Simulation summary

| formula | symmetry | case | functional | remark | highest phonon wavenumber at q = 0 (without LO–TO splitting) [cm-1] |
|---|---|---|---|---|---|
| TiS (titanium(II) sulfide) | P-6m2 | +1% [0001] uniaxial strain | PBEsol | without LO-TO splitting | 383 |
| AlInAsP | R3m | - | SevenNet-l3i5 (machine-learned potential) | without LO-TO splitting | 358 |
| Al$_5$Ga$_2$ScN$_8$ | P-42m | - | PET-MAD-S 1.6 (machine-learned potential) | without LO-TO splitting | 811 |
| Ba$_2$FeNbO$_6$ (BFN) | Amm2 | - | SevenNet-0 (machine-learned potential) | without LO-TO splitting | 644 |
| L12 ScAl3 | Pm-3m | -1.5% biaxial strain in the (001) plane | PBE | without LO-TO splitting | 345 |
| MoSTe | R3m | - | PBE+D3(BJ) | without LO-TO splitting | 410 |
| LiAgCl$_2$ | R-3m | +1% [0001] uniaxial strain, lateral dimensions fixed | PBE+D3 | without LO-TO splitting | 311 |
| Al$_2$CuNi | P4/mmm | (001) plane strained biaxially by +4.5%, remaining dimensions unchanged | PBE | without LO-TO splitting | 316 |